Simulation summary

compound & symmetry & method & remark & result \\
\hline
Ba2Fe(BO3)2 & P-1 & r2SCAN+U shifted to the HSE06 gap & - & long-wavelength refractive index 1.84; electronic contribution to the dielectric constant 3.37; refractive index at a wavelength of 589 nm 1.86; zero-frequency electronic birefringence Δn(0) 0.081; birefringence Δn at 589 nm 0.086; Abbe number V$_d$ 49 \\
La$_3$Co$_7$Ni$_2$ & R$\bar{3}$m & DFT-r2SCAN & - & average Bader charge of La 1.16 e; average Bader charge of Co -0.38 e; average Bader charge of Ni -0.40 e \\
Mn$_{14}$FeCo & P4/mmm & DFT-r2SCAN & - & saturation magnetization 0.52 T; Fermi-level spin polarization -19 % \\
SrAgF$_6$ & R$\bar{3}$m & DFT-r2SCAN & elastically unstable & density ρ 4.80 g/cm³ \\
K$_2$AgAsCl$_6$ & R$\bar{3}$ & r2SCAN+rVV10 shifted to the HSE06 gap & - & calculated blueshift of the absorption onset from the bandgap 0.92 eV; direct optical absorption onset E$_{onset}$ at 10 μm⁻¹ 3.39 eV; optical absorption coefficient for vertical transitions at a wavelength of 589 nm 0.00 per μm; η$_{max}$ of an ideal 0.5 μm thick solar cell (direct transitions only) 1.3 % \\
Hf$_2$ZrCu$_4$Ge$_4$ & Immm & DFT-r2SCAN & - & number of electrons in occupied 5d states per Hf atom 3.2; hafnium 5d band centre (filled states only, Fermi level at zero) -3.14 eV; number of electrons in occupied 4d states per Zr atom 3.2; zirconium 4d band centre (filled states only, Fermi level at zero) -2.64 eV; number of electrons in occupied 3d states per Cu atom 9.7; copper 3d band centre (filled states only, Fermi level at zero) -4.18 eV \\
La$_5$Mg$_2$Mn$_3$O$_{15}$ & P$\bar{1}$ & r2SCAN+U & - & electron effective mass m$_e$* at 2° from a 3.0 m_e; electron effective mass along a direction 4° from [1$\bar{1}$$\bar{1}$] 5.3 m_e; electron effective mass along a direction 3° from [01$\bar{1}$] 8.3 m_e \\
ZrCo4Ga & F-43m & DFT-r2SCAN & - & reflectance at 450 nm 55 %; reflectance at 550 nm 62 %; reflectance at 633 nm 62 %; reflectance at 650 nm 62 % \\